Computed values

Q: What does r2SCAN give for a (01-1)-oriented La8PdTa6MoO32 surface (P1, No. 1) (remark: may be polar)?
A: The surface energy is 1.21 J m⁻².

Task: estimate the r2SCAN result for a (221) slab of atokite (Pd3Sn).
Answer: surface energy 1.43 J m⁻²

Q: What does r2SCAN+U give for a (11-1)-oriented Cu3TiO4 surface (P2/m, No. 10)?
A: The surface energy is 0.73 J m⁻².

Task: estimate the r2SCAN result for a (100)-oriented GdCd5AlSn5Sb3As9 surface (P1, No. 1) (remark: perhaps lowered by a distortion).
Answer: surface energy 0.58 J m⁻²

Q: What does r2SCAN give for a (101)-oriented YPd4Cu6Au2 surface (Cm, No. 8)?
A: The surface energy is 1.47 J m⁻².

Q: What does r2SCAN give for the (103) surface of Ta2Re (I4/mmm)?
A: The surface energy is 3.14 J m⁻².

Q: What does r2SCAN give for a (0001)-oriented Zr30BeIn4CBi18 surface (P31m, No. 157)?
A: The surface energy is 1.02 J m⁻².

Task: estimate the r2SCAN+D4 result for a (0001)-oriented Nb4S9 surface (R3m, No. 160).
Answer: surface energy 0.08 J m⁻²